First-principles data

RhCu2Al6 (C2/m), at 15 GPa; optB88-vdW (remark: doubtful); near-Fermi-level density of states (DOS, window half-width ≈ 0.2 eV): 0.252 states/eV per atom
ordered Hf0.5Ti0.5Te2, isolated sheet; r²SCAN; near-Fermi-level density of states (DOS, window half-width ≈ 0.2 eV): 0.333 states/eV per atom; average two-dimensional elastic modulus E2D: 47.52 N/m